Q: What does PBEsol give for a film with its surfaces parallel to the (10-10) planes of Ta2NbP3 (thickness ≈ 10 Å, indexed as {11-20} in the underlying hexagonal cell, W substituted for the outermost Ta)?
A: The E_vac − E_F is 4.64 eV.

Task: estimate the LDA result for the (010) surface of TiNbB2 (space group Amm2) (8.2 Å film).
Answer: E_vac − E_F 3.69 eV

Task: estimate the PBEsol result for a (010) film of WMo (about 9 Å thick ({110} on the underlying cubic axes)).
Answer: E_vac − E_F 4.79 eV

Task: estimate the revPBE+D3(BJ) result for B1 indium nitride(001) surface (slab thickness = 13.9 Å).
Answer: E_vac − E_F 4.11 eV